Calculated properties

Mo2AlC (11-20) surface (R3m, no. 160), 9.0 Å film / r2SCAN / surface energy γ 2.57 J/m²
ordered Mg0.5Cd0.25Zn0.25Se (0 1 0) surface (Cm, no. 8), 8.3 Å film / HSE06 / surface energy γ 0.35 J/m²
ordered MgS0.2Se0.8 (0 1 0) surface (Immm, no. 71), 10.8 Å film / r2SCAN / surface energy γ 0.41 J/m²
RbMgAgTe2 (1 0 0) surface (I-4m2, no. 119), 13.4 Å film / PBEsol (remark: doubtful: the cells may differ in a second way, such as a distortion that only some of them made, so their differences needn't come from the stated change) / surface energy γ 0.35 J/m²